First-principles data

* ZrTaC2 in P4/nmm, (001) surface, 9.1 Å film: DFT-PBEsol density of states within about 0.2 eV of the Fermi level 0.277 states/eV per atom
* monoclinic Ca₃Zn₈In₃ in C2/m, Ga(In) (8-fold site), 1 of 6 replaced: r2SCAN+D3(BJ) substitution energy 0.00 eV
* hexagonal SrAuP(11-20) surface in P6₃/mmc, 4.3 Å thick film: DFT-r2SCAN surface energy 0.86 J/m2
* tetragonal LaRu₂Sb₂(101) surface in I4/mmm, 12.3 Å thick film: DFT-PBEsol work function 4.54 eV
* tetragonal Co₂PtNi₂Al₅ in P4mm, Al(Ni)⁰ (site 1 of 2), 40-atom supercell, elemental reference states: DFT-HSE06 (remark: doubtful: it includes the strain energy of another functional's geometry) formation energy 2.14 eV
* hexagonal Zr₂N₂Se(10-11) surface in P6₃/mmc, 6.1 Å thick film: DFT-r2SCAN ionization potential 5.99 eV
* tetragonal ordered NbW₀.₈Mo₀.₂ in P4/mmm: DFT-PBEsol lowest optical phonon at the zone centre (negative if imaginary) 47.22 cm⁻¹
* trigonal Sn₂TeS₆ in P-31m: rev-vdW-DF2 computed smallest direct gap 1.532 eV